According to optB86b-vdW, monoclinic HfO2 in P21/c (-1.5% biaxial strain in the (100) plane, other dimensions held) has a conduction-band effective mass of 1.41 m₀. At the r²SCAN level, Ti$_2$TaNbAl$_{12}$ in Pmmm, no. 47 shows an a of 3.824 Å, a lattice constant b of 7.647 Å, a unit cell dimension c of 8.565 Å, a mass per unit volume of 4.598 g/cc, an average nearest-neighbor distance ⟨d$_{NN}$⟩ of 2.703 Å and a smallest first-neighbour distance of aluminum of 2.700 Å. According to MACE-MPA-0 (machine-learned potential), Sn2GeSiO8 in Cmm2 (+1.5% biaxial strain in the (010) plane) has an elastic strain energy of 7.574 meV atom⁻¹ and an average in-plane stress (tensile positive) of 7.348 GPa. At the GGA-PBEsol level, KLaNbRuO$_6$ in F-43m, no. 216 shows a cell volume per atom of 12.3 Å3/atom. At the SCAN level, a sheet of AuCl (+0.5% biaxial strain in its plane) shows an E$_{vac}$ − E$_{CBM}$ of 3.12 eV. According to revTPSS, NbRu4MoC6 in P-6m2 (+4.5% uniaxial strain along [0001]) has a calculated electronic band gap of 0.00 eV. At the rev-vdW-DF2 level, Li$_2$HCl in R-3m, no. 166 (under uniaxial strain of +3% in the [1-100] direction, other dimensions fixed) shows a calculated minimum vertical band gap of 4.006 eV. According to AM05, In$_2$GaAl$_2$P$_5$ in Cm, no. 8 (-2% equibiaxial strain in (001)) has a conduction-band effective mass of 0.35 m₀. According to GGA-PBEsol, Hf$_3$Ir in P6$_3$/mmc, no. 194 (under an applied pressure of 5 GPa) has a cell volume per atom of 18.4 Å3/atom. At the GGA-PBE level, rock-salt tantalum(IV) carbide (remark: without LO-TO splitting) shows a highest optical phonon frequency at Γ of 539 cm^-1. According to r²SCAN, a 2D slab of ZrSSe (remark: doubtful) has a harmonic average of the effective mass of holes over crystal directions of 2.937 m₀. At the GGA-PBEsol level, PbAl$_2$ZrO$_6$ in P4/mmm, no. 123 shows a calculated minimum vertical band gap of 2.654 eV. According to r2SCAN+D3(BJ), TaMoSn$_2$S$_8$ in Pmm2, no. 25 (+0.5% equibiaxial strain in (010)) has an a of 3.439 Å, a lattice constant b of 12.01 Å, a unit cell dimension c of 6.191 Å, a mass per unit volume of 5.005 g/cc, an average nearest-neighbor distance ⟨d$_{NN}$⟩ of 2.475 Å and a smallest first-neighbour distance of tantalum of 2.467 Å. At the SevenNet-l3i5 (machine-learned potential) level, Ga$_6$SbAs$_5$ in P3m1, no. 156 (+4.5% equibiaxial strain in (11-20)) shows an elastic strain energy of 30.07 meV atom⁻¹ and an average in-plane stress (tensile positive) of 4.105 GPa. According to PET-OMat-S (machine-learned potential), titanium monosilicide in Cmmm, no. 65 (under an applied pressure of 5 GPa) (remark: without LO-TO splitting) has a highest optical phonon frequency at Γ of 385 cm^-1. At the r2SCAN+rVV10 level, AlB3N2As2 in P3m1 shows a cell volume per atom of 12.0 Å3/atom. At the GGA-PBE level, Li2RhPtGa4 in R-3m (+2% biaxial strain in the (0001) plane) shows a cell volume per atom of 14.9 Å3/atom. According to GGA-PBEsol, Mg$_3$Cu$_2$O$_5$ in R-3m, no. 166 has a magnetic moment per atom of 0.20 μ_B/atom. At the PBE+D3(BJ) level, NbWMo$_2$Se$_8$ in Pmm2, no. 25 (+1.5% equibiaxial strain in (010)) (remark: doubtful) shows a near-Fermi-level density of states (DOS, window half-width ≈ 0.4 eV) of 0.272 states/eV per atom. According to SevenNet-l3i5 (machine-learned potential), MgZrInC in P-6m2 (remark: without LO-TO splitting) has a highest optical phonon frequency at Γ of 496 cm^-1. According to GGA-PBEsol, Sc$_2$AlN$_3$ in Immm, no. 71 (+0.5% equibiaxial strain in (001)) has a cell volume per atom of 10.4 Å3/atom. At the GGA-PBEsol level, a 2D slab of ZrVSe$_2$Te$_2$ (biaxially strained in plane by +1.6%) (remark: doubtful) shows a workfunction of 4.95 eV. According to DFT-LDA, copper monoxide in P4$_2$/mmc, no. 131 has a near-Fermi-level density of states (DOS, window half-width ≈ 0.2 eV) of 0.544 states/eV per atom and an average Fermi velocity of 3.029 10⁵ m/s. According to GGA-PBEsol, antiperovskite Cu$_3$PdN has a near-Fermi-level density of states (DOS, window half-width ≈ 0.2 eV) of 0.098 states/eV per atom, a G$_{VRH}$ of 74.46 GPa, a Hill-averaged Young's modulus of 197.7 GPa, a C$_{11}$ of 330.3 GPa, a C$_{12}$ of 122.0 GPa and a C$_{44}$ of 59.33 GPa. At the optB88-vdW level, SnMoTe4 in P2/m shows a cell volume per atom of 30.6 Å3/atom. According to PBE+D3(BJ), Sn$_5$MgO$_6$ in P4mm, no. 99 has a harmonic average of the effective mass of holes over crystal directions of 1.401 m₀. According to MACE-MPA-0 (machine-learned potential), Hf2TiWN4 in P2/m has a formation energy per atom of -1.36 eV atom⁻¹. According to SevenNet-0 (machine-learned potential), TiNbCoAl$_3$ in Amm2, no. 38 (remark: doubtful: it relaxed to a cell whose proportions differ from the given one's by over 8%) has a formation energy per atom of -0.45 eV atom⁻¹. According to PW91, a 2D slab of lead monoselenide has an E$_{vac}$ − E$_{CBM}$ of 3.18 eV. According to GGA-PBEsol, InLiO in P4/mmm, no. 123 (remark: doubtful: it includes the strain energy of another functional's geometry) has a formation energy per atom of -1.13 eV atom⁻¹. According to r²SCAN, a 2D slab of WMoReS$_6$ has a near-Fermi-level density of states (DOS, window half-width ≈ 0.2 eV) of 0.427 states/eV per atom. At the GGA-PBEsol level, half-Heusler TaFeSb shows a low-frequency dielectric constant of 35.6.